RPBE predicts that a (001) slab of Pt2Co (C2/m) (slab: large) has a H adsorption energy (RPBE) of -0.05 eV, an energy of adsorption of CO (GGA-RPBE) of -0.91 eV and a H adsorption energy minus CO adsorption energy (RPBE) of 0.86 eV.
RPBE predicts that a (10-11) slab of Ni2LaH6 (P6/mmm) has a H adsorption energy (RPBE) of 0.21 eV.